DFT results

At the PBEsol level, an Y-for-Sc substitution (site 1 of 3) in Sc5SiS5 in C2/m (1 of 20 replaced) shows a substitutional energy of -0.05 eV.